First-principles data

Formula & Symmetry & Functional & DOS at E$_F$ with SOC [per eV per atom] \\
\hline
orthorhombic MgMnSnS$_4$ & Imma, orthorhombic & r2SCAN meta-GGA & 0.10 \\
BaAu9Bi2 & R-3m & r2SCAN meta-GGA & 0.38 \\